Computed values

| Compound | Symmetry | System | Theory | Remark | Result |
|---|---|---|---|---|---|
| amorphous In-Ga-Zn oxide (In:Ga:Zn = 4:1:1) | - | O atom (bonded to 1 In, 1 Ga and 1 Zn at 1.86 to 2.07 Å), defect-free, quenched sample 7 | r²SCAN | such values missed their lab check; a learned potential made the glass | ¹⁷O C_Q 4.90 MHz; η_Q 0.07 |
| clean InN(10-10) | - | reaction Ga(C2H5)3(g) → Ga(C2H5)2* + C2H5* (dissociative adsorption; Ga(C2H5)2 goes to the N atom and C2H5 to the In atom) at two top atoms that face each other across a trough (bare In and bare N), 1.61 nm² cell | r²SCAN+rVV10 | - | zero-point energy correction to the activation energy from the adsorbed state -0.02 eV; ΔZPE of the transition state relative to the separated reactants -0.03 eV; ΔE_ZPE of adsorption, prior to reaction -0.01 eV; zero-point energy correction to the reaction energy from the separated reactants to the product 0.00 eV |
| Mg/Nb co-doped tetragonal ZrO2 (P42/nmc) with 3.12% Mg and 6.25% Nb on the cation sites | - | cell and ions relaxed to zero stress, single Zr29Nb2MgO64 SQS cell | HSE06 on r²SCAN+rVV10 geometries | the same calculation in r2SCAN+rVV10 missed its lab check | energy relative to the polar orthorhombic Pca2_1 phase 21.9 meV per formula unit |
| cleavage of the Al–CH3CH(CH2)CH3 bond in adsorbed Al(CH3CH(CH2)CH3)Cl2, yielding AlCl2* + CH3CH(CH2)CH3*, on Al/Ru-terminated RuAl(110) | - | - | harmonic transition-state theory on optB88-vdW//rev-vdW-DF2 | the same calculation in rev-vdW-DF2 missed its lab check on barriers | log10 k_fwd (s⁻¹) at 200 °C 6.8; log10 k_fwd (s⁻¹) at 300 °C 7.9; log10 k_fwd (s⁻¹) at 400 °C 8.7; log10 k_b (s⁻¹ per site, unit coverages) at 300 °C 9.7; log10 of the reactive sticking coefficient at 300 °C 0.0 |
| a-Si:H (10% H, H12Si108 cell) | - | reaction Si-H + NH3 → Si-NH2 + H2 of one molecule with one Si-H bond, cleaving one typical 1.5 Å bond, attacked Si center with r_Si–H = 1.50 Å and r_Si–Si = 2.33/2.35/2.48 Å, leaving H coordinated by 1 Si | PBE0-D3(BJ) on r²SCAN+rVV10 geometries | barely checked against measurements; a learned potential made the glass; other bonds change too; probably about 0.2 eV too low, to judge by coupled cluster on molecules; the highest of 2 saddles; the molecule is no longer intact at the start | ΔE‡ relative to the molecule's lowest minimum beside the bond 0.56 eV |
| SnF4(001) | - | top Sn atom (originally bonded to 6 F) carrying 1 NMe3, 1.65 nm² surface cell | r²SCAN+rVV10 | - | Bader atomic charge of Sn 2.72 e; total net charge on the ligands (Bader) 0.37 e; outward movement of the Sn atom 0.25 Å; d_min(Sn–surface) 2.09 Å; remaining surface coordination of the Sn atom, ligands excluded 5 |
| Mg_5 on H-terminated Si(100)-(2×1), one H per dimer atom | - | - | r²SCAN+rVV10 | this method missed its lab check; reactions weren't searched for, so a lower one may exist | energy difference E(surface bonds broken) − E(lowest intact form) -1.02 eV |
| titanium diboride | #191 | Pt_i migration | r²SCAN | not checked against measurements; may not be converged with the cell's size | solution energy at the highest saddle point, relative to bulk Pt 12.05 eV |